α-cristobalite SiO2(101) with 4.9 single silanols per nm², N atom (in C6H16HfN2; bonded to 2 C and Hf; one of 2 alike) of the adsorbed product of the step O-Hf(NEtMe)3* + H → O-Hf(NEtMe)2* + HNEtMe (earlier: Hf(NEtMe)4 binds at O-H and loses NEtMe as HNEtMe), coverage 0.61 per nm² | r²SCAN ΔSCF on r²SCAN+rVV10 geometries (remark: not checked against measurements; the product may have lower forms) | nitrogen 1s core-level shift (CLS) from the N site with 2 C and one Hf as nearest neighbours in an isolated Hf(NEtMe)4 molecule 0.08 eV | N 1s BE shift due to initial-state effects, relative to N coordinated by 2 C and Hf in gas-phase TEMAH 0.58 eV | N 1s BE shift due to core-hole screening, relative to N coordinated by 2 C and Hf in gas-phase TEMAH -0.50 eV
conversion of the ring species cyclo[CCCHCHCH]* to cyclo[CCCCHCH]* with release of H* onto Al/Ir-terminated IrAl(110) | rev-vdW-DF2 (remark: this method missed its lab check) | reaction barrier measured from the adsorbed reactant 1.61 eV
ruthenium [#194], adsorbed H* on the (0001) facet, unreconstructed, with the A step (close-packed, with a square microfacet), on the vicinal (01-19) surface with terraces 10.5 Å wide on average, between A and B steps in turn, one H per 8.1 Å of step, with H in the terrace's middle, in an fcc hollow, bonded to 3 Ru of the terrace | DFT-PBEsol | vertical distance above the unrelaxed terrace plane 1.03 Å | closest H-Ru contact 1.89 Å
reaction of adsorbed TaCl2 with adsorbed H to form adsorbed TaCl and adsorbed HCl on the Al-terminated (110) facet of Al3Ta | harmonic transition-state theory on rev-vdW-DF2 (remark: this method missed its lab check on barriers; only an estimate, as no saddle converged) | base-10 logarithm of the per-site forward rate constant in s⁻¹ at 200 °C and unit coverages -7.2 | base-10 logarithm of the per-site forward rate constant in s⁻¹ at 300 °C and unit coverages -3.5 | base-10 logarithm of the per-site forward rate constant in s⁻¹ at 400 °C and unit coverages -0.8 | base-10 logarithm of the per-site reverse rate constant in s⁻¹ at 300 °C and unit coverages 10.5
polar o-phase (Pca21) HfO2 (001) film with 6 layers of metal ions and vacuum on both sides, polar axis c, with 1 × (3 O replaced by 2 N) on each face per 26 Å² cell, faces named by its polarization as cut | r²SCAN on r²SCAN+rVV10 geometries (remark: not checked against measurements) | polymorph energy of the bulk from which the slab was cut, measured from the monoclinic (P21/c) bulk 61.7 meV per cation
anatase titanium dioxide, nitrogen-for-oxygen substitution adjacent to a magnesium-for-titanium substitution, in its lowest form at each charge | DFT-HSE06 (remark: the pair may not be bound; not checked against measurements) | lowest principal value of the defect elastic dipole, q = -3, Fermi energy at the valence-band maximum (expansion positive) 4.0 eV | middle of the three eigenvalues of the elastic dipole P, charge state q = -3, Fermi level pinned at the VBM, P > 0 for expansion 15.4 eV | highest elastic dipole principal value for the defect with charge -3, Fermi level at the top of the valence band (expansion positive) 18.5 eV
gallium arsenide [#216], V_Ga at the As core of the 90° Shockley partial dislocation, Burgers vector 1/6⟨112⟩, line along ⟨110⟩, glide plane (111), core structure: glide set, with the double-period reconstruction, one defect per 16.0 Å of line | DFT-r2SCAN (remark: not checked against measurements) | +1/-1 charge-state transition energy in the bulk crystal, away from the dislocation, referenced to the bulk valence band edge 0.19 eV | -1/-2 charge-state transition energy in the bulk crystal, away from the dislocation, referenced to the bulk valence band edge 0.30 eV | -2/-3 charge-state transition energy in the bulk crystal, away from the dislocation, referenced to the bulk valence band edge 0.53 eV
O-vacancy defect in a-In-Ga-Zn-O of metal composition In:Ga:Zn = 1:3:2 (atomic), 168-atom sample no. 6 | DD-PBE0 + transition-state theory with r²SCAN prefactors (remark: a learned potential made the glass; not checked against measurements) | activation energy of diffusion for the defect in the +2 charge state, 100–400 °C 1.75 eV | base-10 logarithm of the diffusivity prefactor D0 in cm²/s in the +2 charge state, 100–400 °C -2.8
polar orthorhombic (space group No. 29) Hf0.5Zr0.5O2 with Sc on 6.25% of cation sites, compensating V_O on 1.56% and uncompensated V_O on 1.56% of O sites, stress-free, one quasi-random Hf15Zr15Sc2O62 cell, uniform polarization reversal with the polar and spacer layers swapping roles | DFT (LDA) (remark: the same calculation in r2SCAN+rVV10 missed its lab check; real films switch at far lower fields) | forward-switching intrinsic Ec, from the steepest gradient of the energy–polarization path 10.8 MV/cm | intrinsic coercive field from max. dE/dP along the path, backward switching 8.1 MV/cm
thermal ALD of Al3Sc on Al/Sc-terminated Al3Sc(111) from ScBr3, then Al(N(CH3)2)3, then H2, doses: 10 Pa for 2 s then 100 Pa for 10 s then 100 Pa for 10 s, with 5 s purges | a mean-field microkinetic model on RPBE//rev-vdW-DF2 (worse than guessing on published processes) (remark: this model missed its lab check; saturation is unsure, as dense layers rebuild the surface; no growth of Al3Sc; that may be false, as this functional puts deposition too far uphill) | net growth per cycle of aluminum at a deposition temperature of 100 °C 0.00 atoms/nm² | net growth per cycle of scandium at a deposition temperature of 100 °C 0.00 atoms/nm² | net growth per cycle of aluminum at a deposition temperature of 200 °C 0.00 atoms/nm² | net growth per cycle of scandium at a deposition temperature of 200 °C 0.00 atoms/nm² | net growth per cycle of aluminum at a deposition temperature of 400 °C 0.043 atoms/nm² | net growth per cycle of scandium at a deposition temperature of 400 °C 0.021 atoms/nm²
surface reaction MoO2(C2H5)F* + H* ⟶ MoO2F* + C2H6* on the Mo(110) slab | RPBE//rev-vdW-DF2 (remark: the saddle is only one stage's, and another may be higher; DFT didn't follow the whole path) | Ea relative to separately adsorbed reactants 0.50 eV
clean W(110) surface, reaction WOCl4 → WOCl3* + Cl* at a full inhibitor layer of butanethiol (bound by BuSH → C4H9* + S* + ½ H2; 2.7 per nm²), 1.48 nm² cell | rev-vdW-DF2//r²SCAN+rVV10 (remark: not checked against measurements; an unconfirmed saddle; the adsorbed precursor is ionized, so this holds only at about one per cell; the inhibitors move aside, over an unknown barrier; the top may be a constrained point on the way into the layer) | surface reaction barrier starting from the adsorbed state 0.63 eV
F segregated at the Σ5 (210)[001] symmetric tilt grain boundary in fcc Rh, one solute atom per 0.81 nm² | DFT-r2SCAN (remark: only its sign was checked against measurements; the host has moments that may be an artifact) | ΔW_sep per solute atom (Rice-Wang), solute at the most stable site of either fracture surface, negative for embrittlement -2.80 eV | change in the Griffith work of interfacial separation due to the solute (most stable site on either fracture surface) -0.56 J/m^2
a-InGaZnO4 obtained at a quenching rate of 3 K ps⁻¹, O atom (bonded to 2 In, 1 Ga and 1 Zn; 3.13 Å from the defect) at an O vacancy (charge +2; the missing O was bonded to 2 Ga and 2 Zn; nearest metals Ga at 2.1 Å, Zn at 2.2 Å, Zn at 2.3 Å, Ga at 2.3 Å and In at 3.4 Å) | LAK on r²SCAN geometries (remark: such values missed their lab check; a learned potential made the glass) | C_Q (e²qQ/h) of ¹⁷O -2.81 MHz
Si2H6 on p(2×2)-O/Ir(111), 0.25 ML O in fcc hollows, coverage 0.98 per nm², reacted: split into SiOH (with O from the surface, on Ir), 4 × H (on Ir) and SiH (on Ir and O), 4 Si-H and 1 Si-Si bonds opened | rev-vdW-DF2 (remark: not checked against measurements) | ΔE_ads, reactive, from the gas phase (exothermic < 0) -6.46 eV
otherwise uncovered (10-10) surface of In0.25Ga0.75N, reaction CH3* + H* → CH4(g) (recombinative desorption) at two bonded surface atoms (Ga-CH3 and N-H), 1.39 nm² cell | r²SCAN+rVV10 (remark: not checked against measurements; one random arrangement of the alloy) | ΔE_rxn (separated products) 1.59 eV | reaction energy to the adsorbed products, before desorption 1.33 eV | energy of desorption of the gaseous product 0.27 eV
Si(100)-(2×1):H with one H on each dimer atom, etch step (*Si)2SiF2 + HF(g) → (*Si)SiF3 + *SiH (HF breaking the Si-Si back bond; once the site has reacted with 1 HF), 1.18 nm² cell | rev-vdW-DF2//r²SCAN+rVV10 (remark: r2SCAN+rVV10 missed its lab check on barriers) | E(TS) − E(adsorbed state) 1.45 eV | transition-state energy relative to the separated reactants 1.20 eV | activation barrier in the reverse direction 2.30 eV
polar orthorhombic (Pca21) Hf0.5Zr0.5O2 with Ga on 12.5% of the cation sites and Ta on 12.5% of the cation sites, stress-free, one quasi-random Hf12Zr12Ga4Ta4O64 cell, uniform polarization reversal with the polar and spacer layers swapping roles | DFT-PBEsol (remark: not checked against measurements; another path to the same state is lower) | energy barrier to polarisation reversal, ΔEb 38.0 meV per formula unit
Cu [Fm-3m], Zn on Cu's site | LAK + defect scattering theory | residual resistivity increase per at.% of defects, dilute limit 0.279 μΩ cm per at.%
free-standing ZrO2 slab (parent phase: monoclinic P21/c, orientation: (111), cation layers: 3), with 4 H2O taken up on each face per 49 Å² cell | LDA on r²SCAN+rVV10 geometries (remark: the same calculation in r2SCAN+rVV10 missed its lab check) | E_surf (mean of both faces, relative to the crystal and free H2O at 0 K) -0.52 J/m^2 | binding energy per adsorbed H2O relative to the pristine film (negative for favorable binding) -1.556 eV
dissociative electron attachment to gas-phase ZnCl(NC4H8) producing ZnCl⁻ and NC4H8, ligand: pyrrolidino | r²SCAN-D4//ωB97X-D3(BJ) (remark: not checked against measurements) | thermochemical threshold at 0 K 0.52 eV
bixbyite In2O3 [Ia-3], Al on In's site next to C on O's site, charge +2, C1 symmetry, local vibrational mode: the 2nd highest of 7, an asymmetric O-C-O stretch | DFT-r2SCAN (remark: its lab check passed, but had no case like this; the structure may be metastable in r2SCAN) | mode frequency (harmonic) 1368 cm-1 | harmonic vibrational wavenumber after ¹²C → ¹³C isotopic substitution of the defect's C 1332 cm-1
the gas-phase silylation MoO2Cl2 + SiHCl3 → MoO2(SiCl3)Cl + HCl | transition-state theory with Eckart tunneling on ωB97M-V//ωB97X-D3(BJ) (remark: not checked against measurements) | log10(k∞/k_coll) at 100 °C -30.2 | log10(k∞/k_coll) at 200 °C -24.9 | log10(k∞/k_coll) at 300 °C -21.4 | log10(k∞/k_coll) at 400 °C -18.9
carbon [#227], intrinsic Frank partial, Burgers vector 1/3⟨111⟩, line along ⟨110⟩, fault plane (111), core structure: 5/7 ring, with every atom fourfold, dipole array with cores 11 Å apart | HSE06 on r²SCAN geometries (remark: this method missed its lab check) | HOMO position above bulk Ev, bulk bandgap 5.29 eV 0.14 eV | LUMO energy above the bulk valence-band edge, with a bulk bandgap of 5.29 eV 4.70 eV